Compound & Space group & System & Method & Remark & Electron band mass [m_e] \\
\hline
CaPb2Se3 & Immm & - & r2SCAN & - & 0.24 \\
LaAuO2 & P63/mmc & - & r2SCAN & - & 0.49 \\
orthorhombic ordered InBr₀.₅Cl₀.₅ & No. 59 & m/n superlattice, m = 4, n = 4 & r2SCAN & doubtful & 0.27 \\
3R-copper aluminum oxide & - & - & BLYP & - & 0.67 \\
MgCdAt4 & P2221 & 2 + 2 superlattice & PBEsol & - & 0.18 \\
orthorhombic Sn₂Fe₂NbTaLi₂ & No. 31 & m/n superlattice, m = 2, n = 2 & mBJ & doubtful & 0.48 \\
trigonal ordered Mg₀.₅Zn₀.₅S & No. 156 & m/n superlattice, m = 1, n = 1 & r2SCAN+rVV10 & - & 0.22 \\
Mg2ZnCdSSe3 & Cm & 1 + 1 superlattice & GLLB-SC & - & 0.17 \\